Computed values

Bi2SnTe4(0001) surface (R-3m) by r²SCAN+rVV10 -> surface energy γ 0.14 J/m2
Cd3Re(H2PO3)8·4H2O (P1) by DFT (r2SCAN) -> compression modulus 37 GPa
CdZn3Se4 (P-43m), neutral Se vacancy by r²SCAN+rVV10 -> total magnetic moment change ΔM upon vacancy formation 0.00 μB
Tl2Cu2Zr3S8 (C2/m), neutral missing sulfur atom by DFT (r2SCAN) -> total magnetic moment change ΔM upon vacancy formation 0.00 μB